DFT results

[r2SCAN] orthorhombic Cu5Zn6 [#71], (001) facet, 11.3 Å thin film: density of states within about 0.2 eV of the Fermi level = 0.277 states/eV per atom
[HSE06] La8Ag2Al [C2/m], (110) surface, 14.8 Å film: density of states within about 0.2 eV of the Fermi level = 0.875 states/eV per atom